First-principles data

[PBEsol] Sc3SeTeS (C2/c, no. 15): mean atomic volume = 20.3 Å^3/atom
[MACE-MPA-0 (machine-learned potential)] Mg2Hg4S2Te3Se (Cm, no. 8): mean atomic volume = 31.4 Å^3/atom
[HSE06] YW4Cu3O12 (Im-3, no. 204): mean atomic volume = 11.0 Å^3/atom
[PBEsol] AcLaTl2Te4 (P2/m, no. 10): mean atomic volume = 37.2 Å^3/atom